{"compound": "Zn₂SnO₄ (P₄₁₂₂) with substitutional Zr_Sn on 6.25% of Sn sites, 7.7×10²⁰ /cm³", "system": "non-SOC calculation, ordered array of neutral impurities, host at its undoped r2SCAN lattice constants", "method": "LAK on r2SCAN geometries", "remark": "not checked against measurements", "electron–dopant scattering potential (rms matrix element × cell volume) for states 0.63 Å⁻¹ apart and 1.11 eV from the band edge [eV Å³]": 55}
{"compound": "InSb (F-43m) at a substitutional Sn doping level of 4.5×10²⁰ cm⁻³ (In-site dopant fraction x = 3.12%)", "system": "neutral dopants in a periodic supercell, lattice constants fixed at the undoped r2SCAN+rVV10 values, without SOC", "method": "r²SCAN", "remark": "not checked against measurements", "electron–dopant scattering potential (rms matrix element × cell volume) for states 0.83 Å⁻¹ apart and 0.74 eV from the band edge [eV Å³]": 170}